Formula & Space group & Case & Theory & Result & expt. \\
\hline
double perovskite Ba2NiMoO6 & - & - & HSE06 & calculated lowest direct bandgap 3.88 eV; mass density 6.71 g/cc & - \\
CaY3H6 & P-3m1, trigonal & - & PBE & mass density 3.59 g/cc; energy relative to competing phases 28 meV atom⁻¹; atomization energy per atom 3.42 eV atom⁻¹; DOS(E_F) 0.40 per eV per atom & - \\
ZrNi2Ge2 & I4/mmm, tetragonal & - & r2SCAN & shear modulus 62 GPa; Young's modulus E 165 GPa & - \\
Rb2KLuBr6 & P21/c & - & r2SCAN+rVV10 & mass density 4.19 g/cc; energy relative to competing phases 9 meV atom⁻¹; atomization energy per atom 3.66 eV atom⁻¹ & - \\
Li2SiO3 & Cmc21 & - & r2SCANh & E_form -2.8 eV atom⁻¹ & formation enthalpy -1648.1 kJ/mol, or -2.8469 eV/atom (298 K) \\
PtSbAs & Pmn21 & - & r2SCAN+rVV10 & E_form -0.5 eV atom⁻¹ & - \\
Na3NiO3 & P-1 & - & r2SCAN & average volume per atom 13 Å^3/atom & - \\
SrPt4B4 & I4/m, tetragonal & - & r2SCAN & E_form -0.5 eV atom⁻¹ & - \\
Ba6Mo2Tc3O18 & R-3m & - & r2SCAN+U & mass density 6.72 g/cc & - \\
Li6Mn4O7 & R3, rhombohedral & - & r2SCAN & maximum magnetic moment on an individual atom 3.86 Bohr magnetons; magnetization 0.00 T; lowest energy among non-FM spin configurations, referenced to FM -180 meV per magnetic atom & - \\
α-HfNBr & - & - & r2SCAN+rVV10 & B_0 46 GPa & - \\
TiMo & Fd-3m, cubic & - & PBE & calculated energy band gap 0.0 eV & - \\
Cs3LiSn4 & P-1, triclinic & - & r2SCAN & net magnetization 0.0 μ_B/atom & - \\
ScAl(OH)6 & R3, rhombohedral & - & r2SCAN+rVV10 & E_form -2.0 eV atom⁻¹ & - \\
GdOs3B & P63/mmc, hexagonal & - & r2SCAN & E_form 0.1 eV atom⁻¹ & - \\
ThAsS & P4/nmm, tetragonal & - & r2SCAN & mass density 8.31 g/cc; atomization energy per atom 5.68 eV atom⁻¹; DOS(E_F) 0.342 per eV per atom & - \\
YCrTeO6 & P-31c, trigonal & - & r2SCAN+U & E_form -2.4 eV atom⁻¹ & - \\
V3CN & C2/m & ion: N, by: vacancy, directions: 1 & a learned potential (on structures that it relaxed and DFT didn't) & vacancy-mediated N migration barrier (MLIP) 3.01 eV & - \\
AgAlP2Se6 & C2, monoclinic & - & HSEsol & average volume per atom 24 Å^3/atom & - \\
CeRe4B4 & P42/n, tetragonal & - & r2SCAN & maximum magnetic moment on an individual atom 0.62 Bohr magnetons; magnetization 0.10 T; Fermi-level spin polarization magnitude 49 %; lowest energy among non-FM spin configurations, referenced to FM 7 meV per magnetic atom & - \\
LuOCl & Pmmn, orthorhombic & - & HSE06+D3 & calculated energy band gap 6.7 eV & - \\
CsSbP2S6 & P21 & - & PBE & mass density 2.83 g/cc; energy relative to competing phases -20 meV atom⁻¹; atomization energy per atom 3.38 eV atom⁻¹ & - \\
rock-salt VC & Fm-3m & - & r2SCAN+rVV10 & mass density 5.90 g/cc; energy relative to competing phases 61 meV atom⁻¹; atomization energy per atom 6.89 eV atom⁻¹; DOS(E_F) 0.53 per eV per atom & density 5.8 g/cm³ (NaCl type, X-ray density), cohesive energy 6.865 eV per atom (NaCl-type) \\
Cs2NiPdF6 & R3m, rhombohedral & - & r2SCAN+U & mass density 5.35 g/cc; energy relative to competing phases 5 meV atom⁻¹ & - \\